First-principles data

- gaseous AgH⁻, doublet, anion of: silver monohydride: ωB97X-D3(BJ) r(Ag-H) 1.713 Å